First-principles data

1. Sn3SiC4 in P-43m, #215, +1.5% (001) biaxial strain: WC calculated E_gap 1.48 eV
2. PbC2O4 in P-1: r2SCAN+rVV10 calculated E_gap 3.05 eV
3. HfNiGe (hafnium nickel germanide) in F-43m, #216, +1% (001) biaxial strain: MACE-MPA-0+D3(BJ) (machine-learned potential) lowest zone-centre optic mode frequency (negative when imaginary) 181.1 cm⁻¹
4. ZrPbO2Se in P4/mmm, #123, at 20 gigapascals: B3LYP (remark: doubtful: the cells may differ in a second way, such as a distortion that only some of them made, so their differences needn't come from the stated change) calculated E_gap 1.93 eV
5. BaSrHgAs2 (barium strontium mercury arsenide) in P3m1, #156, under uniaxial strain of +1.5% in the [1-100] direction: DFT-PBEsol mean atomic volume 29.9 Å³ per atom
6. TaNbVN3 (tantalum niobium vanadium nitride) in P3m1, #156: LAK electronic density of states near the Fermi level (within about 0.4 eV) 0.093 states/eV per atom
7. Mn-Fe-Pd compound MnFe3Pd4 in I4/mmm, #139: PET-OMat-S (machine-learned potential) (remark: without LO-TO splitting) highest phonon wavenumber at q = 0 (without LO–TO splitting) 250 cm⁻¹
8. BaSrTi2O6 (barium strontium titanium oxide) in Amm2, #38: PBE0 (remark: doubtful: it includes the strain energy of another functional's geometry) configurational energy (Imm2 ordering taken as zero) -5.681 meV/atom
9. ScIn2AlN4 (scandium indium aluminum nitride) in P4mm, #99: MS2 average electron effective mass 0.14 m_0
10. HfTiRu2O8 (hafnium titanium ruthenium oxide) in P2/m, #10, under uniaxial strain of -1.2% in the [100] direction: DFT-PBE mean atomic volume 11.3 Å³ per atom
11. AsGa3N4 in P3m1, #156, constrained to the InGa3N4 lattice: PBE0 calculated E_g (direct) 2.150 eV
12. ZrTa3N4 (zirconium tantalum nitride) in R-3m, #166, at 2 gigapascals: DFT-PBE electronic density of states near the Fermi level (within about 0.2 eV) 0.412 states/eV per atom